aqueous H2O2 oxidation of the Si–H bond of SiH(NH2)2–H as a molecular model of hydrogen-rich nitride or polysilazane, 3 further explicit waters, etchant at 1 mol/L, multistep oxidation
functional: ωB97M-V/SMD//B3LYP-D4
remark: this method missed its lab check
relative Gibbs energy of TS4 (3 H transfers, 25 °C, separated reactants taken as zero): 31.5 kJ/mol
free energy of the adduct INT4 relative to the isolated reactants at 25 °C: -38.5 kJ/mol
relative free energy of the product complex (PC) at 25 °C, with the sum of the isolated reactants set to zero: -470.1 kJ/mol

the aqueous cleavage of the Hf-N bond of Hf(NH2)3-NHHf(NH2)3 (a cluster model of a nitrogen-rich nitride of Hf) by HF2⁻, 3 further explicit waters, etchant at 1 mol/L, a path on which the metal first binds the new group
functional: ωB97M-V/SMD//B3LYP-D4
remark: this method missed its lab check; includes the metal's uptake of water; the metal may hold too few waters; forms with a further bridge, which can be much lower, were left out
ΔG(isolated reactants → H-transfer TS4) at 25 °C: -397.5 kJ/mol
ΔG_INT4 relative to infinitely separated reactants (bond unbroken, new group other than water bound to the metal), 25 °C: -419.3 kJ/mol
Gibbs free energy of the fifth transition state (Hf–N bond cleavage) relative to the separated reactants at 25 °C: -385.2 kJ/mol

Si–O bond-breaking reaction of water with SiF3-OSi(OH)3 (a cluster mimicking SiO2) promoted by F⁻(aq), 3 further explicit waters, etchant at 1 mol/L, associative path
functional: r2SCAN-D4/SMD//B3LYP-D4
remark: this method missed its lab check; in ωB97M-V/SMD it lies below a neighboring minimum, so is no barrier from that side
Gibbs free energy change at 25 °C on going from the separated reactants to transition state 4 (breaking of the Si-O bond): -0.3 kJ/mol

aqueous-phase rupture of the Si–O linkage by H2O, facilitated by H3PO4, in aluminum silicate modeled as the cluster SiF3-OAl(OH)2(H2O), 3 further explicit waters, etchant at 1 mol/L, associative path
functional: LC-ωPBE-D3(BJ)/SMD//B3LYP-D4
remark: this method missed its lab check; includes the metal's uptake of water; the metal may hold too few waters; forms with a further bridge, which can be much lower, were left out
Gibbs free energy change at 25 °C on going from the separated reactants to transition state 4 (breaking of the Si-O bond): 8.0 kJ/mol
relative free energy of the product complex (PC) at 25 °C, with the sum of the isolated reactants set to zero: -36.9 kJ/mol

water attack that cleaves the Ge–N bond of the oxidized germanium nitride surface model GeF3-NH2 in an aqueous medium, 3 further explicit waters, in pure water, associative path
functional: ωB97M-V/C-PCM//B3LYP-D4
remark: this method missed its lab check
Gibbs free energy of TS4 (Ge–O bond formation) relative to the separated reactants at 25 °C: -47.6 kJ/mol
free energy of the adduct INT4 relative to the isolated reactants at 25 °C: -83.3 kJ/mol
Gibbs energy of the fifth transition state relative to the separated reactants, Ge-N breaks and H transfer, 25 °C: 1.4 kJ/mol
relative free energy of the product complex (PC) at 25 °C, with the sum of the isolated reactants set to zero: -93.1 kJ/mol

the aqueous cleavage of the Si-O bond of Si(OSiH3)3-OH (a cluster model of SiO2) by water (helped by ethylenediamine), 3 further explicit waters, etchant at 1 mol/L, associative path
functional: LC-ωPBE-D3(BJ)/SMD//B3LYP-D4
remark: this method missed its lab check
Gibbs energy ΔG of the fourth TS (silicon–oxygen bond cleavage and hydrogen transfer) relative to the separate reactants at 25 °C: 49.7 kJ/mol
relative free energy of the product complex (PC) at 25 °C, with the sum of the isolated reactants set to zero: 1.1 kJ/mol

acid hydrolysis of the Si–O bond in the SiO2 cluster model SiF3-OSi(OH)3 by aqueous H3O⁺, 4 further explicit waters, etchant at 1 mol/L, associative path
functional: PBE0-D3(BJ)/SMD//B3LYP-D4
remark: this method missed its lab check; probably too high, as the hydronium must stay beside the bond
Gibbs free energy change at 25 °C on going from the separated reactants to transition state 4 (breaking of the Si-O bond): 49.4 kJ/mol
relative free energy of the product complex (PC) at 25 °C, with the sum of the isolated reactants set to zero: 33.3 kJ/mol

combined attack of HF and H3O⁺ on a SiF3-OSi(OH)2F cluster representing SiO2 with Si–O bond rupture in aqueous medium, 3 further explicit waters, etchant at 1 mol/L, its parts already together, associative path
functional: PBE0-D3(BJ)/SMD//B3LYP-D4
remark: this method missed its lab check
Gibbs free energy change at 25 °C on going from the separated reactants to transition state 4 (breaking of the Si-O bond): 41.5 kJ/mol
relative free energy of the product complex (PC) at 25 °C, with the sum of the isolated reactants set to zero: 31.3 kJ/mol

aqueous cleavage of the Si-O bond of SiF-O at a corner of the cube Si8O12, whose other corners bear H (a cluster model of SiO2) by HF2⁻, 3 further explicit waters, etchant at 1 mol/L, associative path
functional: ωB97M-V/SMD//B3LYP-D4
remark: this method missed its lab check
Gibbs free energy change at 25 °C on going from the separated reactants to transition state 4 (breaking of the Si-O bond): 19.9 kJ/mol
relative free energy of the product complex (PC) at 25 °C, with the sum of the isolated reactants set to zero: -4.3 kJ/mol

aqueous cleavage of the Si-O bond of Si(OSi(OH)3)F2-OSi(OH)3 (a cluster model of SiO2) by HF2⁻, 3 further explicit waters, etchant at 1 mol/L, associative path
functional: PBE0-D3(BJ)/SMD//B3LYP-D4
remark: this method missed its lab check
Gibbs free energy change at 25 °C on going from the separated reactants to transition state 4 (breaking of the Si-O bond): 5.6 kJ/mol
relative free energy of the product complex (PC) at 25 °C, with the sum of the isolated reactants set to zero: -23.6 kJ/mol

the aqueous cleavage of the Si-Si bond of SiF3-Si(SiH3)2GeH3 (a cluster model of SiGe) by HF2⁻, 3 further explicit waters, etchant at 1 mol/L, associative path
functional: ωB97M-V/C-PCM//B3LYP-D4
remark: this method missed its lab check; in ωB97M-V/SMD it lies below a neighboring minimum, so is no barrier from that side
ΔG(isolated reactants → H-transfer TS4) at 25 °C: -5.3 kJ/mol

aqueous cleavage of the Si-Si bond of SiH(NH2)2-SiH3 (a cluster model of silicon-rich nitride) by HF, 3 further explicit waters, etchant at 1 mol/L, associative path
functional: r2SCAN-D4/SMD//B3LYP-D4
remark: this method missed its lab check
Gibbs energy of the fourth transition state relative to the separated reactants (Si-Si breaks, 25 °C): -20.5 kJ/mol
G(INT4) − G(separated reactants), bond broken, new group on the center, 25 °C: -53.8 kJ/mol
ΔG (separated reactants → TS5, H transfer, T = 25 °C): -57.6 kJ/mol
relative free energy of the product complex (PC) at 25 °C, with the sum of the isolated reactants set to zero: -175.1 kJ/mol

the aqueous cleavage of the Si-Ge bond of SiF3-Ge(GeH3)3 (a cluster model of SiGe) by HF2⁻, 3 further explicit waters, etchant at 1 mol/L, associative path
functional: r2SCAN-D4/SMD//B3LYP-D4
remark: this method missed its lab check; in ωB97M-V/SMD it lies below a neighboring minimum, so is no barrier from that side
ΔG(isolated reactants → H-transfer TS4) at 25 °C: -36.8 kJ/mol

Ge–Ge bond rupture on HF2⁻ attack in aqueous medium (germanium represented by the cluster Ge(OH)2F–GeH3), 3 further explicit waters, etchant at 1 mol/L, associative path
functional: ωB97M-V/SMD//B3LYP-D4
remark: this method missed its lab check; in ωB97M-V/SMD it lies below a neighboring minimum, so is no barrier from that side
ΔG(isolated reactants → H-transfer TS4) at 25 °C: 114.8 kJ/mol

the aqueous cleavage of the Si-N bond of SiF3-N(SiH3)2 (a cluster model of silicon nitride) by water, 4 further explicit waters, in pure water, associative path
functional: PBE0-D3(BJ)/SMD//B3LYP-D4
remark: this method missed its lab check
Gibbs free energy change at 25 °C on going from the separated reactants to transition state 4 (breaking of the Si-N bond): 16.8 kJ/mol
relative free energy of the product complex (PC) at 25 °C, with the sum of the isolated reactants set to zero: -14.4 kJ/mol

the aqueous cleavage of the Si-N bond of Si(NH2)3-N(CH3)SiH3 (a cluster model of SiCN) by HF with H3O⁺, 3 further explicit waters, etchant at 1 mol/L, its parts already together, associative path
functional: PBE0-D3(BJ)/SMD//B3LYP-D4
remark: this method missed its lab check
Gibbs free energy of TS4 (Si–F bond formation) relative to the separated reactants at 25 °C: -73.7 kJ/mol
free energy of the adduct INT4 relative to the isolated reactants at 25 °C: -145.9 kJ/mol
G(TS6) − G(separated reactants), H transfer, 25 °C: -115.4 kJ/mol
Gibbs free energy of intermediate 6 (adduct) relative to the separated reactants at 25 °C: -120.0 kJ/mol
G(TS7) − G(separated reactants), Si–N breaks, 25 °C: -102.7 kJ/mol

cleavage of the Si–O bond in the Sn silicate model cluster SiF3-OSn(OH)3 by aqueous H3PO4, 3 further explicit waters, etchant at 1 mol/L, associative path
functional: PBE0-D3(BJ)/SMD//B3LYP-D4
remark: this method missed its lab check; in ωB97M-V/SMD it lies below a neighboring minimum, so is no barrier from that side; includes the metal's uptake of water; the metal may hold too few waters; forms with a further bridge, which can be much lower, were left out
ΔG(isolated reactants → H-transfer TS4) at 25 °C: -28.4 kJ/mol

acid hydrolysis of the Si–O bond in the SiO2 cluster model SiF3-OSiH3 by aqueous H3O⁺, 6 further explicit waters, etchant at 1 mol/L, associative path
functional: ωB97M-V/SMD//B3LYP-D4
remark: this method missed its lab check; no saddle was found, so a constrained structure stands in for it; probably too high, as the hydronium must stay beside the bond
Gibbs free energy change at 25 °C on going from the separated reactants to transition state 4 (breaking of the Si-O bond): 42.5 kJ/mol

NH2OH (O-attack) cleavage of the Si-N bond of Si(NH2)2(OH)-NHSiH3 in water (cluster model of silicon nitride), 3 further explicit waters, etchant at 1 mol/L, associative path
functional: PBE0-D3(BJ)/SMD//B3LYP-D4
remark: this method missed its lab check; no saddle was found, so a constrained structure stands in for it
Gibbs energy ΔG of the fourth TS (silicon–nitrogen bond cleavage and hydrogen transfer) relative to the separate reactants at 25 °C: 49.5 kJ/mol